compound & theory & remark & smallest principal value of the r2SCAN+U+vdW lattice thermal conductivity tensor at 300 K [W/m-K] & κ$_{lat}$ anisotropy ratio (max/min) at 300 K from BTE calculations using r2SCAN with a Hubbard U correction & directionally averaged κ$_{L}$ at 300 K (BTE, r2SCAN+U) [W/m-K] \\
\hline
orthorhombic CuGeO$_{3}$ & Boltzmann equation in r2SCAN+U+rVV10 & without scattering by spins & 3.66 & 5.73 & 9.89 \\